Simulation summary

crystal; symmetry; theory; mean linear thermal expansion at 300 K by PBEsol [10⁻⁶/K]; mean linear thermal expansion from 300 to 1000 K by PBEsol [10⁻⁶/K]; mean Grüneisen parameter at 300 K by PBEsol; thermal pressure coefficient at 300 K by PBEsol [MPa/K]
Ba4Mo6O19; I23; PBEsol, quasi-harmonic to first order; 5.2; 6.2; 0.79; 1.76